PBEsol on HSE06 geometries predicts that the Al–N complex (Al(Mg)–N(O)) in magnesia (No. 225) (charge +1, spin 1/2, about C2v symmetry, nucleus: Mg with 5 O at 2.10 to 2.11 Å and 1 N at 2.24 Å, 2.24 Å from the atom with the most spin) has a ²⁵Mg nuclear quadrupole coupling constant of 0.35 MHz and a Voronoi atomic spin population ρ of -0.003 electrons.